Simulation summary

## SbTeSe in C2/m, No. 12
DFT-HSE06 results
calculated widest gap near the Fermi level: 0.584 eV
calculated gap between filled and empty levels: 0.584 eV

## cubic strontium titanate, substitutional zirconium impurity at the strontium site (Zr_Sr), 1 out of 8
DFT-HSE06 results
remark: doubtful: the cell's symmetry or starting geometry may have kept it from a lower structure
calculated widest gap near the Fermi level: 3.233 eV
calculated gap between filled and empty levels: 0.000 eV
net spin moment of the cell: 2 μB
largest spin moment on one atom: 0.413 μB
lab value: undoped SrTiO3 (perovskite, Pm-3m): band gap = 3.1 eV (indirect)